Computed values

With PBEsol (partly with r2SCAN force constants) + T-matrix and Boltzmann transport, we obtain for F on P's site in zinc-blende AlP [F-43m] (charge +2, F relaxed off the site, no free-carrier scattering, 1e20 defects/cm³) (remark: the same calculation in r2SCAN missed its lab check on dopants that give free carriers) a mean inverse phonon lifetime at 1 THz from the defect mass difference alone of 0.0081 ns⁻¹, a mean inverse phonon lifetime at 1.5 THz from the defect mass difference alone of 0.044 ns⁻¹, a mean inverse phonon lifetime at 2 THz from the defect mass difference alone of 0.16 ns⁻¹, a mean inverse phonon lifetime at 3 THz from the defect mass difference alone of 1.4 ns⁻¹, a mean inverse phonon lifetime at 4 THz from the defect mass difference alone of 6.5 ns⁻¹ and a mean inverse phonon lifetime at 6 THz from the defect mass difference alone of 12 ns⁻¹.
With PBEsol (partly with r2SCAN force constants) + T-matrix and Boltzmann transport, we obtain for Zr(Ga) in corundum-type gallium(III) oxide (charge +1, no free-carrier scattering, 1e20 defects/cm³) (remark: the same calculation in r2SCAN missed its lab check on dopants that give free carriers) a mean inverse phonon lifetime at 1.5 THz from the defect mass difference alone of 0.030 ns⁻¹, a mean inverse phonon lifetime at 2 THz from the defect mass difference alone of 0.11 ns⁻¹, a mean inverse phonon lifetime at 3 THz from the defect mass difference alone of 1.2 ns⁻¹, a mean inverse phonon lifetime at 4 THz from the defect mass difference alone of 7.6 ns⁻¹, a mean inverse phonon lifetime at 6 THz from the defect mass difference alone of 7.1 ns⁻¹ and a mean inverse phonon lifetime at 8 THz from the defect mass difference alone of 7.4 ns⁻¹.